DFT results

[transition-state theory on optB88-vdW//r²SCAN+rVV10] a-Si3N4 with an areal density of 4.3 per nm² for NH2 and 4.3 per nm² for NH, tricarbonyl(trimethylenemethane)ruthenium adsorbed on a full inhibitor layer of benzoic acid (bound by PhCOOH + NH2* → C7H5O2* + NH3; 4.3 per nm²), less one molecule per cell,, A = 1.16 nm² per cell (remark: not checked against measurements; one patch of a glass that a learned potential made; the slab has a lower form; with estimated vibrations): log10 of the rate constant of molecular desorption in s⁻¹ (150 °C) = 9.9, log10 of the rate constant of molecular desorption in s⁻¹ (250 °C) = 11.4, log10 of the rate constant of molecular desorption in s⁻¹ (350 °C) = 12.4
[transition-state theory on ωB97M-V//r²SCAN+rVV10] AlN(0001) with 3/4 ML NH2 and 1/4 ML NH3 on the top-layer Al atoms, Mo(CO)6 adsorbed, A = 1.00 nm² per cell (remark: not checked against measurements; the polar slab has an unscreened field): log10 of the rate constant of molecular desorption in s⁻¹ (150 °C) = 11.8, log10 of the rate constant of molecular desorption in s⁻¹ (250 °C) = 12.7
[transition-state theory on rev-vdW-DF2//r²SCAN+rVV10] W(110) (clean surface), bis(tert-butylimido)bis(dimethylamido)molybdenum adsorbed on a full inhibitor layer of acetylacetone (enol) (bound by Hacac → C5H7O2* + ½ H2; 2.7 per nm²), A = 1.48 nm² per cell (remark: not checked against measurements; with estimated vibrations): log10 of the rate constant of molecular desorption in s⁻¹ (150 °C) = 12.4
[transition-state theory on optB88-vdW//r²SCAN+rVV10] H/Si(100)-(2×1) at one H per dimer atom, 3-hexyne adsorbed, A = 1.18 nm² per cell (remark: not checked against measurements): log10 of the rate constant of molecular desorption in s⁻¹ (150 °C) = 11.4, log10 of the rate constant of molecular desorption in s⁻¹ (250 °C) = 12.4, log10 of the rate constant of molecular desorption in s⁻¹ (350 °C) = 13.0
[transition-state theory on optB88-vdW//r²SCAN+rVV10] Ru(0001) (clean surface), bis(ethylcyclopentadienyl)ruthenium adsorbed on a full inhibitor layer of hexanethiol (bound by HexSH → C6H13S* + ½ H2; 5.7 per nm²), less one molecule per cell,, A = 1.57 nm² per cell (remark: not checked against measurements; with estimated vibrations): log10 of the rate constant of molecular desorption in s⁻¹ (150 °C) = 10.6, log10 of the rate constant of molecular desorption in s⁻¹ (250 °C) = 12.1, log10 of the rate constant of molecular desorption in s⁻¹ (350 °C) = 13.0
[transition-state theory on optB88-vdW//r²SCAN+rVV10] Cu(111) (clean surface), methoxo(methyl)bis(methylcyclopentadienyl)hafnium adsorbed on a full inhibitor layer of acetylacetone (enol) (bound by Hacac → C5H7O2* + ½ H2; 2.7 per nm²), A = 1.48 nm² per cell (remark: not checked against measurements; the inhibitors move aside, over an unknown barrier; with estimated vibrations): log10 of the rate constant of molecular desorption in s⁻¹ (150 °C) = 10.2, log10 of the rate constant of molecular desorption in s⁻¹ (250 °C) = 11.9, log10 of the rate constant of molecular desorption in s⁻¹ (350 °C) = 12.9
[transition-state theory on HSE06-D3(BJ)//r²SCAN+rVV10] methylated a-SiO2 (SiOCH model) with 2.8 Si-CH3 and 1.4 OH per nm², MoCl5 adsorbed on a full inhibitor layer of acetic acid (bound by AcOH + OH* → C2H3O2* + H2O; 0.7 per nm²), A = 1.45 nm² per cell (remark: not checked against measurements; one patch of a glass that a learned potential made; the slab may have a lower form; with estimated vibrations): log10 of the rate constant of molecular desorption in s⁻¹ (250 °C) = 11.6, log10 of the rate constant of molecular desorption in s⁻¹ (400 °C) = 12.7
[transition-state theory on r²SCAN+rVV10] amorphous HfO2 with 6.7 OH/nm², tetrakis(dimethylamido)hafnium adsorbed on a full inhibitor layer of butanethiol (bound by BuSH + OH* → C4H9S* + H2O; 3.3 per nm²), less one molecule per cell,, A = 1.19 nm² per cell (remark: not checked against measurements; one patch of a glass that a learned potential made; with estimated vibrations): log10 of the rate constant of molecular desorption in s⁻¹ (150 °C) = 12.2
[transition-state theory on rev-vdW-DF2//r²SCAN+rVV10] amorphous Ta2O5 with 4.7 OH/nm², tricarbonyl(trimethylenemethane)ruthenium adsorbed on a full inhibitor layer of ethanol (bound by EtOH + OH* → C2H5O* + H2O; 4.7 per nm²), less one molecule per cell,, A = 1.27 nm² per cell (remark: not checked against measurements; one patch of a glass that a learned potential made; the slab has a lower form; with estimated vibrations): log10 of the rate constant of molecular desorption in s⁻¹ (150 °C) = 12.5
[transition-state theory on HSE06-D3(BJ)//r²SCAN+rVV10] amorphous Al2O3 with 7.2 OH/nm², MoO2Cl2 adsorbed on a full inhibitor layer of hexamethyldisilazane (bound by SiMe3(NHSiMe3) + H* → SiC3H9* + SiC3H11N; 2.7 per nm²), A = 1.11 nm² per cell (remark: not checked against measurements; one patch of a glass that a learned potential made; the slab has a lower form; with estimated vibrations): log10 of the rate constant of molecular desorption in s⁻¹ (250 °C) = 12.1
[transition-state theory on r²SCAN+rVV10] Cu2O(100) slab with 5.6 bridge-bonded OH per nm² (native Cu oxide model), H2 adsorbed on a full inhibitor layer of 3-hexyne (bound by hexyne + H* → C6H11*; 2.8 per nm²), A = 1.43 nm² per cell (remark: this method missed its lab check on layers' densities and losses): log10 of the rate constant of molecular desorption in s⁻¹ (450 °C) = 13.1
[transition-state theory on r²SCAN+rVV10] TiN(100) (clean surface), (benzene)(1,3-cyclohexadiene)ruthenium adsorbed on a full inhibitor layer of aniline (bound by aniline → C6H6N* + ½ H2; 4.5 per nm²), A = 1.78 nm² per cell (remark: not checked against measurements; with estimated vibrations): log10 of the rate constant of molecular desorption in s⁻¹ (150 °C) = 12.3